Simulation summary

According to DD-PBE0 on HSE06 geometries, the Cr_Ga defect in zinc-blende AsGa (q = -1, S = 2, approx. Cs point group) has a total arsenic spin population of -0.02 electrons, a total chromium spin population of 3.82 electrons and a total gallium spin population of 0.20 electrons.
According to r2SCAN on HSE06 geometries, As on N's site next to As on N's site in wurtzite GaN (P63mc) (charge +1, spin 1/2, about Cs symmetry) has a total arsenic spin population of 0.51 electrons, a total gallium spin population of 0.20 electrons and a total nitrogen spin population of 0.28 electrons.